{"compound": "α-cristobalite SiO2(101) with a single-silanol density of 4.9 nm⁻²", "system": "reaction O-Si(SiCl3)Cl2* + iPrOH → O-Si(SiCl3)Cl(OiPr)* + HCl (co-reactant's ligand exchange; following O-H* + Si2Cl6 → O-Si(SiCl3)Cl2* + HCl; the grafted Si is bonded to one O of the surface; SiCl3 = trichlorosilyl), 1.63 nm² surface cell", "method": "transition-state theory on HSE06-D3(BJ)//r2SCAN+rVV10", "remark": "r2SCAN+rVV10 missed its lab check on barriers; a higher saddle may lie on the way", "log10 k for the surface reaction of the adsorbed reactant (k in s⁻¹, 300 °C)": 5.8, "log10 k for the surface reaction of the adsorbed reactant (k in s⁻¹, 400 °C)": 6.6}